HSE12s run on AgAlS₂ [Pna2₁, no. 33], +1.5% axial strain in the [001] direction finished: electron effective mass = 0.24 m_e
DFT (LDA) run on SnGeSe₂ [Pm, no. 6], -1.5% axial strain in the [010] direction finished: hole mass (harmonic mean over directions) = 0.329 m_e